{"compound": "SiH4 adsorbed on the W(110)(2×1)-O surface with O in threefold hollows at 1/2 ML", "system": "molecular adsorption, coverage 0.88 nm⁻²", "method": "rev-vdW-DF2", "remark": "at best metastable, as a reacted form is lower in r2SCAN+rVV10", "shortest interfacial H-W bond, adsorbate H to substrate W [Å]": 1.99}
{"compound": "atomic H adsorbed on bare tetragonal W2N(001), of the β-Mo2N type", "system": "surface concentration 0.68E14 cm-2", "method": "rev-vdW-DF2", "remark": "the surface is metastable, as it has a lower form", "shortest interfacial H-W bond, adsorbate H to substrate W [Å]": 1.75}